DFT results

1. Ca3Mg2Pd4 (C2/m): r²SCAN elastic constant (C46) 1.9 GPa